With transition-state theory on optB88-vdW//r²SCAN+rVV10 (no better than guessing on published processes), we obtain for the initial uptake of tetrakis(dimethylamido)molybdenum with no inhibitor on clean Mo(110) surface versus an a-HfO2 surface with 6.7 OH groups per nm² (precursor supplied at 10 Pa) (remark: r2SCAN+rVV10 missed its lab check on sticking probabilities; first steps on ideal surfaces, not a film's selectivity; one patch of a glass that a learned potential made; this approach missed its lab check on selectivity; uptake on Mo(110) may be too high) a log10(R_Mo(110)/R_HfO2) for uptake at 150 °C of 0.0, a log10(R_Mo(110)/R_HfO2) for uptake at 250 °C of 0.1 and a log10(R_Mo(110)/R_HfO2) for uptake at 350 °C of 1.0.